germanane (germanium monohydride) (P$\bar{3}$m1); r2SCAN+rVV10; ΔH$_{f}$ 0.11 eV/atom
triclinic potassium iron platinum oxide (KFePtO$_{4}$) (P$\bar{1}$); Boltzmann equation in r2SCAN+U (remark: without scattering by spins); κ$_{lat}$ anisotropy (most conductive over least conductive direction) at T = 300 K calculated with r2SCAN+U 4.2; smallest eigenvalue of the κ$_{lat}$ tensor (r2SCAN+U, T = 300 K) 2.34 W m⁻¹ K⁻¹; κ$_{l}$,avg (300 K, phonon BTE, r2SCAN+U) 6.57 W m⁻¹ K⁻¹
rocksalt indium monoselenide (Fm$\bar{3}$m); r2SCAN+rVV10; reflectance difference between polarizations at 555 nm 0 points
cubic Li-Nb-Rh-Ga compound LiNbRhGa (F$\bar{4}$3m); r²SCAN; ΔH$_{f}$ -0.57 eV/atom
tetragonal cesium zinc indium arsenide (CsZnInAs$_{2}$) (I$\bar{4}$m2); HSE06+D3; ΔH$_{f}$ -0.47 eV/atom
Sc4ZrN5 (I4/m), spin-orbit: if heavy; phonons alone in r2SCAN, at 300 K; phonon contribution to the electrical resistivity at 300 K 11.82 μΩ cm; electron λ$_{mfp}$ (300 K, r2SCAN, any SOC correction applied) 17.2 nm
triclinic Sb$_{3}$AsO$_{6}$ (P$\bar{1}$); r2SCAN+rVV10; density 5.35 g/cc; decomposition energy (negative if stable) 18 meV atom⁻¹; cohesion energy 4.26 eV/atom
rhombohedral strontium zirconium oxide (Sr$_{2}$Zr$_{7}$O$_{16}$) (R$\bar{3}$); r2SCAN, of the electrons alone, at long wavelengths; birefringence Δn 0.038; refractive index 2.115